Calculated properties

formula & case & method & remark & result \\
\hline
4H-SiC (P63mc) with B on 6.25% of the Si sites (3.0×10²¹ cm⁻³) & periodic array of neutral dopants, site beside 4 C (hexagonal), at the undoped r2SCAN lattice, site symmetry 3m, no spin-orbit coupling & HSE06 on r2SCAN geometries & this method missed its lab check; another form is close in energy, and other methods may prefer it & calculated hole-induced band gap change in the pristine host (jellium model, equal carrier density) -0.040 eV; hole optical mass in the jellium-doped pure host at equal carrier density 1.03 m₀; unscreened intraband plasma energy ħω_p of the undoped host cell charged with an equal number of holes in jellium 2.02 eV \\
heavily Ga-doped 4H-SiC (P6_3mc) with 2.08% substitution on the Si sublattice (1.0×10²¹ cm⁻³) & periodic array of neutral dopants, site beside 4 C (hexagonal), at the undoped r2SCAN lattice, site symmetry 3m, no spin-orbit coupling & DFT (r2SCAN) & the same calculation in HSE06 missed its lab check; another form is close in energy, and other methods may prefer it & calculated hole-induced band gap change in the pristine host (jellium model, equal carrier density) 0.025 eV; hole optical mass in the jellium-doped pure host at equal carrier density 1.08 m₀; unscreened intraband plasma energy ħω_p of the undoped host cell charged with an equal number of holes in jellium 1.13 eV \\
heavily doped InGaZnO$_4$ (R3m) in which 3.1×10²¹ hafnium atoms per cm³ replace 25% of the indium atoms & crystal with Ga and Zn in separate layers, periodic array of neutral dopants, at the undoped r2SCAN lattice, no spin-orbit coupling & TASK on r2SCAN geometries & the same calculation in HSE06 missed its lab check & calculated band gap change of the undoped host at the same electron concentration in a jellium background -0.074 eV; optical bandgap increase of the undoped host with as many excess electrons in a homogeneous neutralizing background 1.866 eV; conductivity effective mass of the undoped host with an equal electron concentration in jellium 0.649 m₀; Drude plasma frequency of the pristine host with the same electron concentration and a uniform compensating background 2.55 eV \\
heavily doped InGaZnO$_4$ (R3m) in which 3.1×10²¹ zirconium atoms per cm³ replace 25% of the indium atoms & crystal with Ga and Zn in separate layers, periodic array of neutral dopants, at the undoped r2SCAN lattice, no spin-orbit coupling & LAK on r2SCAN geometries & the same calculation in HSE06 missed its lab check & calculated band gap change of the undoped host at the same electron concentration in a jellium background 0.034 eV; optical bandgap increase of the undoped host with as many excess electrons in a homogeneous neutralizing background 2.003 eV; conductivity effective mass of the undoped host with an equal electron concentration in jellium 0.644 m₀; Drude plasma frequency of the pristine host with the same electron concentration and a uniform compensating background 2.56 eV \\
P-substituted SiGe (F-43m, Ge-site dopant fraction 6.25%, dopant concentration 1.5×10²¹ cm⁻³) & ordered alloy, periodic array of neutral dopants, at the undoped r2SCAN lattice, no spin-orbit coupling & LAK on r2SCAN geometries & the same calculation in HSE06 missed its lab check & calculated band gap change of the undoped host at the same electron concentration in a jellium background -0.008 eV \\
Cd-doped GaAs (F-43m, 6.9×10²⁰ cm⁻³, 3.12% of Ga sites substituted) & periodic array of neutral dopants, at the undoped r2SCAN lattice, no spin-orbit coupling & HSE06 on r2SCAN geometries & this method missed its lab check & calculated hole-induced band gap change in the pristine host (jellium model, equal carrier density) -0.017 eV; increase in the absorption threshold energy on adding the same number of holes to the undoped host in jellium 0.424 eV; hole optical mass in the jellium-doped pure host at equal carrier density 0.401 m₀; unscreened intraband plasma energy ħω_p of the undoped host cell charged with an equal number of holes in jellium 1.54 eV \\
Si-doped InAs (F-43m, 6.6×10²⁰ cm⁻³, 3.7% of As sites substituted) & periodic array of neutral dopants, at the undoped r2SCAN+rVV10 lattice, no spin-orbit coupling & DFT (r2SCAN) & the same calculation in HSE06 missed its lab check & calculated hole-induced band gap change in the pristine host (jellium model, equal carrier density) 0.012 eV; increase in the absorption threshold energy on adding the same number of holes to the undoped host in jellium 0.442 eV; hole optical mass in the jellium-doped pure host at equal carrier density 0.482 m₀; unscreened intraband plasma energy ħω_p of the undoped host cell charged with an equal number of holes in jellium 1.37 eV \\
heavily tantalum-doped β-Ga$_2$O$_3$ (C2/m) with dopants occupying 4.17% of the gallium sites (1.6×10²¹ atoms/cm³) & periodic array of neutral dopants, site beside 6 O, at the undoped r2SCAN lattice, no spin-orbit coupling & HSE06 on r2SCAN geometries & this method missed its lab check & calculated band gap change of the undoped host at the same electron concentration in a jellium background -0.168 eV; optical bandgap increase of the undoped host with as many excess electrons in a homogeneous neutralizing background 1.290 eV; conductivity effective mass of the undoped host with an equal electron concentration in jellium 0.450 m₀; Drude plasma frequency of the pristine host with the same electron concentration and a uniform compensating background 2.20 eV \\
ZnO (hexagonal, P63mc) with 2.78% Al occupancy on the Zn site (1.2×10²¹ cm⁻³) & periodic array of neutral dopants, at the undoped r2SCAN lattice, no spin-orbit coupling & HSE06 on r2SCAN geometries & this method missed its lab check & calculated band gap change of the undoped host at the same electron concentration in a jellium background -0.136 eV; optical bandgap increase of the undoped host with as many excess electrons in a homogeneous neutralizing background 1.223 eV; conductivity effective mass of the undoped host with an equal electron concentration in jellium 0.437 m₀; Drude plasma frequency of the pristine host with the same electron concentration and a uniform compensating background 1.93 eV \\
SnO2 (P42/mnm) with Ta on 3.12% of the Sn sites (8.6×10²⁰ cm⁻³) & periodic array of neutral dopants, at the undoped r2SCAN lattice, no spin-orbit coupling & TASK on r2SCAN geometries & the same calculation in HSE06 missed its lab check & calculated band gap change of the undoped host at the same electron concentration in a jellium background -0.013 eV; optical bandgap increase of the undoped host with as many excess electrons in a homogeneous neutralizing background 1.193 eV; conductivity effective mass of the undoped host with an equal electron concentration in jellium 0.387 m₀; Drude plasma frequency of the pristine host with the same electron concentration and a uniform compensating background 1.75 eV \\
GaAs (F-43m) with Be on 3.12% of the Ga sites (6.9×10²⁰ cm⁻³) & periodic array of neutral dopants, at the undoped r2SCAN lattice, no spin-orbit coupling & LAK on r2SCAN geometries & the same calculation in HSE06 missed its lab check & calculated hole-induced band gap change in the pristine host (jellium model, equal carrier density) 0.000 eV; increase in the absorption threshold energy on adding the same number of holes to the undoped host in jellium 0.414 eV; hole optical mass in the jellium-doped pure host at equal carrier density 0.427 m₀; unscreened intraband plasma energy ħω_p of the undoped host cell charged with an equal number of holes in jellium 1.49 eV \\
heavily Mo-doped ZnO (P6₃mc) at a doping level of 8.8×10²⁰ cm⁻³ (2.08% of Zn replaced) & periodic array of neutral dopants, at the undoped r2SCAN lattice, no spin-orbit coupling & TASK on r2SCAN geometries & the same calculation in HSE06 missed its lab check & calculated band gap change of the undoped host at the same electron concentration in a jellium background -0.093 eV; optical bandgap increase of the undoped host with as many excess electrons in a homogeneous neutralizing background 1.509 eV; conductivity effective mass of the undoped host with an equal electron concentration in jellium 0.503 m₀; Drude plasma frequency of the pristine host with the same electron concentration and a uniform compensating background 2.20 eV \\